First-principles data

Cl on O's site in amorphous In-Ga-Zn oxide (In:Ga:Zn = 1:1:2), mean over sites | HSE06 hybrid DFT (remark: a learned potential made the glass; not checked against measurements; the sites that gave a value needn't be typical) | reaction energy of filling the O vacancy (negative if favourable) (from ½Cl2, charge 0 when empty and +1 when filled, Fermi level at the conduction band minimum): -1.69 eV
one Cl atom replacing one O atom in amorphous Ga-Zn oxide (Ga:Zn atomic ratio 1:1), at an O site originally bonded to Ga at 1.84 Å, Ga at 1.89 Å, Zn at 1.91 Å | DD-PBE0 (remark: a learned potential made the glass; not checked against measurements; one site in one model; includes a lasting rearrangement of the glass) | reaction energy of filling the O vacancy (negative if favourable) (from ½Cl2, charge 0 when empty and +1 when filled, Fermi level at the conduction band minimum): -0.86 eV